- PbHfS3 (space group R3m): AM05 (remark: doubtful: it includes the strain energy of another functional's geometry) structural energy difference relative to the Pm-3m form -121.7 meV/atom
- orthorhombic CsPbBr3 (space group Pnma): DFT-PBEsol structural energy difference relative to the Pm-3m form -21.00 meV/atom